- NaAgGa2S4 (space group I-4): DFT-HSE06 calculated max. energy gap near EF 2.973 eV, calculated HOMO-LUMO energy gap ΔEHL 2.973 eV
- Cs2ScCl5 (space group P4/mmm), S substituting for Cl (6-fold site), 1 in 20: DFT-r2SCAN substitutional energy 3.08 eV